Hg2Zn3Se4Te [R3m] by SevenNet-l3i5+D3(BJ) (machine-learned potential) => softest optical mode frequency at q = 0 (negative if unstable) 17.47 cm^-1